Task: estimate the r²SCAN+rVV10 result for a substitutional gold impurity at the manganese site (Au_Mn) in CFKMnO₃ (P6̄c2, hexagonal) (site fraction 1/6) (remark: not the ground state).
Answer: M_tot per cell 24 μB and maximum site-projected spin moment 4.376 μB

Q: What does DFT (r2SCAN) give for Rh₄Ru (C2/m, monoclinic)?
A: The average volume per atom is 13.7 Å³/atom.

Q: What does DFT (r2SCAN) give for the neutral tungsten vacancy (V_W) in Ni₂Pt₂W (C2/m, monoclinic) (periodic cell with 30 atoms)?
A: The DOS within ~0.4 eV of EF is 1.065 states/eV per atom.

Q: What does MACE-MPA-0 (machine-learned potential) give for Ag4Zn2Sn2S2Te5I (P1) (middle pair)?
A: The E(pair) − E(isolated defects) is -0.085 eV.